Simulation summary

Crystal, System, Method, Remark, Result
"model native oxide of Mo: a-MoO3, 4.1 OH nm⁻²", "tricarbonyl(1,3-cyclohexadiene)ruthenium adsorbed, A = 1.46 nm², P = 10 Pa", transition-state theory on r²SCAN+rVV10, not checked against measurements; an electron probably moves on adsorption; one patch of a glass that a learned potential made, "log10 of the equilibrium site occupancy (fraction of sites) by the intact molecule at 250 °C, neglecting reactions -5.4"
isolated system of one neutral potassium atom and one neutral osmium atom, "lowest electronic state found, head-on collision, vs. center-of-mass energy", scalar-relativistic LDA, not checked against measurements, turning-point distance for a collision energy of 300 eV 0.840 Å; turning-point distance for a collision energy of 1000 eV 0.611 Å; turning-point distance for a collision energy of 3000 eV 0.4334 Å